Formula; Symmetry; Case; Method; Calculated electronic band gap [eV]; lab value
matlockite-type BaFCl; -; +1.6% equibiaxial strain in (001); r2SCAN; 6.07; -
TaZrBa2O6; P4/mmm; -1% [100] uniaxial strain; RPBE; 0.00; -
NiPd; R-3m; -; vdW-DF; 0.00; -
Bi3SbTe6; -; 2D form; PBE; 0.81; -
TiSn2GeO8; P-1; -; HSE06; 3.59; -
ordered Ge0.125Si0.875; Amm2; -; r2SCAN; 0.69; -
Sn2TiSe6; -; 2D form, uniaxial ε = +3% along the shortest lattice translation; HSE06; 0.82; -
InSc2Y2N5; R3m; (11-20) in-plane biaxial strain of -4.5%, no out-of-plane cell relaxation; AM05; 0.34; -
VW2HfO8; P-4m2; constrained to the HfTi2VO8 lattice; optB88-vdW; 0.00; -
BiAgPI; R3m; -; PBEsol+D3; 0.00; -
ZnMgSiO4; C2/m; -1% [010] uniaxial strain; HSE06@PBE; 5.34; -
Rh2O3(II)-type In2O3; -; -; HSE06@PBE; 2.16; In2O3 (bixbyite, Ia-3): optical gap = 3.71 eV